- CH3CH(CH2)CH3 adsorbed on Al/Co-terminated CoAl(110): rev-vdW-DF2 net atoms-in-molecules (AIM) charge of the adsorbate -0.59 e, work function change upon adsorption at one adsorbate per 0.91 nm² -0.65 eV, highest-frequency harmonic mode of the adsorbate 3007 1/cm
- chain-C6 adsorbed on Si-terminated CoSi2(111), chain-C6: a chain of bare carbon atoms: rev-vdW-DF2 (remark: the surface itself rearranges) net atoms-in-molecules (AIM) charge of the adsorbate -5.25 e, work function change upon adsorption at one adsorbate per 1.12 nm² -0.16 eV, highest-frequency harmonic mode of the adsorbate 1297 1/cm
- MgCp2 adsorbed on bare monoclinic ZrO2(-111), coverage 0.75 per nm², intact: r2SCAN+rVV10 (remark: partly dissociated, with a bond stretched by over 18%) net QTAIM charge of the adsorbate 0.25 e, adsorption-induced vacuum level shift -0.05 eV
- TiI4 on Si(100)-(2×1) where every dimer carries one OH on one atom and one H on the other, the OH always on the same side of the row, coverage 0.85 per nm², intact: r2SCAN+rVV10 net QTAIM charge of the adsorbate 0.02 e, adsorption-induced vacuum level shift 0.68 eV
- Al(CH3)3 adsorbed on the Mo(110) surface precovered with 7.1 × 10^14 CH3/cm², 1.12 nm² cell: rev-vdW-DF2 net atoms-in-molecules (AIM) charge of the adsorbate -0.02 e, work-function difference between the surface with and without the adsorbate 0.31 eV, highest-frequency harmonic mode of the adsorbate 3000 1/cm
- SiMe2(NMe2)2 adsorbed on hydroxylated hexagonal La2O3(0001), with 10.0 OH per nm², coverage 0.83 per nm², intact: r2SCAN+rVV10 (remark: one of several forms of this termination; the surface is metastable, as it has a lower form) net QTAIM charge of the adsorbate 0.01 e, adsorption-induced vacuum level shift -0.26 eV
- atomic F on free-standing single-layer WS2, coverage 0.72 per nm²: r2SCAN+rVV10 net QTAIM charge of the adsorbate -0.53 e, adsorption-induced vacuum level shift 0.33 eV, size of the Hirshfeld-partitioned spin moment on the adsorbed species 0.31 μ_B
- AlH_ads on iridium (111): rev-vdW-DF2 net atoms-in-molecules (AIM) charge of the adsorbate 1.34 e, work function change upon adsorption at one adsorbate per 1.03 nm² -0.13 eV, highest-frequency harmonic mode of the adsorbate 1888 1/cm
- CH3CNCH3 adsorbed on NiAl(110) exposing both Al and Ni atoms: rev-vdW-DF2 net atoms-in-molecules (AIM) charge of the adsorbate -0.89 e, work function change upon adsorption at one adsorbate per 0.94 nm² -0.91 eV, highest-frequency harmonic mode of the adsorbate 3008 1/cm
- SiH3SiHSiH3 adsorbed on the silicon-terminated (021) face of the C49 polymorph of TiSi2 (a axis shortest, b axis longest): rev-vdW-DF2 net atoms-in-molecules (AIM) charge of the adsorbate -0.30 e, work function change upon adsorption at one adsorbate per 1.36 nm² -0.26 eV, highest-frequency harmonic mode of the adsorbate 2164 1/cm
- adsorbed Rh(CF3C(O)CC(CF3)O)(CO)2 on the (211) surface of rhodium: rev-vdW-DF2 net atoms-in-molecules (AIM) charge of the adsorbate -0.86 e, work function change upon adsorption at one adsorbate per 1.78 nm² 0.64 eV, highest-frequency harmonic mode of the adsorbate 1833 1/cm
- AlMeCl2 adsorbed on Ru(0001), with a quarter layer of O in hcp hollows (2×2), coverage 0.99 per nm², intact: r2SCAN+rVV10 net QTAIM charge of the adsorbate 0.24 e, ΔΦ_ads -0.32 eV